Simulation summary

amorphous InGaZnO4 with 6.9 OH per nm², reaction O-Zr(C5H5)(NMe2)2* + H2O → O-Zr(C5H5)(NMe2)(OH)* + HNMe2 (co-reactant's ligand exchange; following O-H* + ZrCp(NMe2)3 → O-Zr(C5H5)(NMe2)2* + HNMe2; the grafted Zr is bonded to two O of the surface), 1.16 nm² cell
functional: r2SCAN+rVV10
remark: one patch of a glass that a learned potential made
Zr-O bond length of the newly formed bond in the product: 2.00 angstrom